At the r²SCAN level, LaCF (C2/m) shows an electrons per atom (filled shells, La 5d) of 1.4, a band centre from the Fermi level (filled shells, La 5d) of -4.12 eV, an electrons per atom (filled shells, La 4f) of 0.2, a band centre from the Fermi level (filled shells, La 4f) of -3.24 eV, an electrons per atom (filled shells, C 2p) of 2.8 and a band centre from the Fermi level (filled shells, C 2p) of -4.06 eV.
At the r²SCAN level, Sc2OsGa (P4/mmm) shows an electrons per atom (filled shells, Ga 4p) of 2.5 and a band centre from the Fermi level (filled shells, Ga 4p) of -2.34 eV.